Calculated properties

PET-OMat-S (machine-learned potential) predicts that beta-tungsten oxide (O₂₉W₁₀) (+3.6% shear strain between [001] and [010]) has an elastic strain energy of 3.779 meV per atom and a τ_shear of 2.306 GPa.

CAM-B3LYP gives Mo₁₅Se₁₉Sn₂ (R3̄c) (-1% biaxial strain in the (0001) plane) an elastic strain energy of 0.930 meV per atom and a mean biaxial stress (tension positive) of -0.650 GPa.

PET-OMAD-S (machine-learned potential) gives B1 CaO (+2.4% uniaxial strain along [110], other dimensions held) an elastic strain energy of 4.945 meV per atom and a uniaxial stress (tension positive) of 4.832 GPa.

PET-MAD-S 1.6 (machine-learned potential) gives SiW (P2₁3) (+4.5% uniaxial strain along [111], other dimensions held) an elastic strain energy of 34.28 meV per atom and a uniaxial stress (tension positive) of 16.68 GPa.

HSE06 gives Ag₆AsO₈P (R3) (-3% biaxial strain in the (10-10) plane) (remark: doubtful) an elastic strain energy of 5.421 meV per atom and a mean biaxial stress (tension positive) of -1.565 GPa.

PBEsol predicts that Ag₄Sc₅Zn (P4/mmm) (-4.5% uniaxial strain along [110]) (remark: doubtful) has an elastic strain energy of 11.18 meV per atom.

PET-OMAD-S (machine-learned potential) gives O₆ScY₃ (R3) (+1.6% uniaxial strain along [0001]) an elastic strain energy of 1.575 meV per atom and a uniaxial stress (tension positive) of 2.470 GPa.

r2SCAN predicts that Pt2Ge2TeSe (P21) (+2% uniaxial strain along [010]) has an elastic strain energy of 5.180 meV per atom and a uniaxial stress (tension positive) of 4.255 GPa.